When the Ru interstitial (Ruᵢ) in 4H-silicon carbide (P6₃mc, no. 186) (4H polytype, charge -1, spin 1/2, about C1 symmetry, nucleus: C with 3 Si at 1.76 to 1.95 Å and 1 Ru at 2.00 Å, 2.0 Å from the atom with the most spin) is calculated with r2SCAN on HSE06 geometries (remark: in a test radical the isotropic part was over 25% off the all-electron value), the isotropic ¹³C hyperfine coupling a is 56.0 MHz and the axial ¹³C hyperfine coupling b (A∥ = a + 2b) is 28.8 MHz.